Simulation summary

Formula; Space group; Theory; Remark; Result
FrYTe2; P6_3/mmc; HSE06 hybrid DFT; -; E_f -1.6 eV atom⁻¹
CsZnSbBr4Cl2; C2; DFT (PBEsol); -; volume 36 A^3/atom
Al3PAsSb; Cm; HSE06 hybrid DFT; without LO-TO splitting; top zone-centre optical mode 425 cm-1
TaRuBi; F-43m; PET-MAD-S 1.6+D3(BJ) (machine-learned potential); -; lowest zone-centre optic mode frequency (negative when imaginary) 147.3 cm-1